Compound  Symmetry  Functional  Remark  B/G  Speed of longitudinal sound waves [km s⁻¹]  Sound velocity v$_T$ (shear mode) [km s⁻¹]  Debye-averaged speed of sound [km s⁻¹]  T$_D$ [K]  Minimum phonon thermal conductivity [W/(m·K)]
KAgO  I4/mmm  r²SCAN  -  2.39  3.56  1.85  2.07  220  0.51
U2Ir2In  P4/mbm  r²SCAN  metallic, and in good metals electrons carry most of the heat  3.20  3.55  1.67  1.87  202  0.50
TaV5Pt2  P-4m2  r²SCAN  metallic, and in good metals electrons carry most of the heat  1.88  5.50  3.07  3.41  417  1.1
Y$_2$CoGe$_4$  Amm2, No. 38  r²SCAN  metallic, and in good metals electrons carry most of the heat  1.66  5.04  2.92  3.24  360  0.84
Cu$_7$Ag  R-3m, No. 166  r²SCAN  metallic, and in good metals electrons carry most of the heat  3.03  4.81  2.30  2.59  334  0.98
CaPdAl$_2$  Cmcm, No. 63  r²SCAN  metallic, and in good metals electrons carry most of the heat  1.56  5.18  3.04  3.37  370  0.85
NaSr$_4$B$_3$N$_6$  Im-3m, No. 229  r²SCAN  -  1.80  6.02  3.40  3.78  454  1.2
Sc$_3$CoAl  C2/m, No. 12  r²SCAN  metallic, and in good metals electrons carry most of the heat  2.10  5.59  3.01  3.36  374  0.90
La$_5$ZnSn$_2$  I4/mcm, No. 140  r²SCAN  metallic, and in good metals electrons carry most of the heat  2.52  3.09  1.58  1.77  166  0.35
LaMo$_2$SbO$_9$  C2/c, No. 15  r²SCAN  -  2.09  3.95  2.13  2.38  275  0.69
ScHf3Ge4  Pm  r²SCAN  metallic, and in good metals electrons carry most of the heat  2.04  4.58  2.49  2.78  314  0.77
CoNi$_2$Pt$_4$Cu  P4mm, No. 99  r²SCAN  metallic, and in good metals electrons carry most of the heat  2.42  4.70  2.43  2.72  342  0.95
CaCu$_3$Ga$_2$Ru$_2$O$_{12}$  C2/m, No. 12  r²SCAN  -  2.03  7.49  4.08  4.55  630  1.9
CaB$_3$O$_5$(OH)  Pna2$_1$, No. 33  r²SCAN  -  1.94  8.05  4.45  4.96  701  2.1
γ-sodium ferrite  -  r2SCAN+U  -  3.19  5.54  2.60  2.93  363  1.0
cesium phosphate  Pnma, No. 62  r²SCAN  -  2.39  3.26  1.69  1.89  200  0.47
Si(SO$_4$)$_2$  C2/m, No. 12  r2SCAN+rVV10  -  1.81  4.14  2.33  2.59  339  0.95
sodium tellurate  Pbcn, No. 60  r²SCAN  -  2.08  5.24  2.83  3.16  401  1.1
ScCo$_6$Al$_5$  Cmmm, No. 65  r²SCAN  metallic, and in good metals electrons carry most of the heat  1.31  7.16  4.41  4.86  632  1.7
Y2BiP  R-3m  r2SCAN+rVV10  metallic, and in good metals electrons carry most of the heat  1.63  4.56  2.65  2.94  294  0.62
Ba$_3$Fe$_2$RuO$_9$  P-3m1, No. 164  r2SCAN+U  metallic, and in good metals electrons carry most of the heat  2.05  6.00  3.26  3.64  460  1.3
LiClO$_4$·3H$_2$O  P6$_3$mc, No. 186  r2SCAN+rVV10  -  1.82  4.77  2.69  2.99  433  1.3
GdSb  Fm-3m  r2SCAN+rVV10  metallic, and in good metals electrons carry most of the heat  1.61  3.89  2.27  2.52  241  0.48
Ca(NH3)2(BH4)2  Pbcn  r2SCAN+rVV10  -  2.00  5.55  3.04  3.39  501  1.6
Zn$_2$Mn$_2$Nb$_2$O$_9$  P-3c1, No. 165  r2SCAN+U  -  2.89  6.29  3.06  3.44  455  1.4
Ba2Pd3In6  P-62m  r²SCAN  metallic, and in good metals electrons carry most of the heat  2.98  3.30  1.59  1.79  179  0.41
Fe2AlB2  P4/mbm  r²SCAN  metallic, and in good metals electrons carry most of the heat  1.47  8.97  5.36  5.93  855  2.6
Rb4Ge3B6O17  Cc  r²SCAN  -  1.48  4.72  2.82  3.12  390  1.0
La$_6$C$_2$O$_3$N  C2/m, No. 12  r²SCAN  metallic, and in good metals electrons carry most of the heat  1.87  5.45  3.05  3.39  380  0.91
Sr3Ni2Sb4  C2/m  r2SCAN+rVV10  metallic, and in good metals electrons carry most of the heat  1.86  3.91  2.19  2.44  241  0.51
antiperovskite Ho$_3$AlC  -  r²SCAN  metallic, and in good metals electrons carry most of the heat  1.21  4.84  3.04  3.35  352  0.76
MgAu8Ga2  P-1  r²SCAN  metallic, and in good metals electrons carry most of the heat  4.84  3.21  1.29  1.46  167  0.48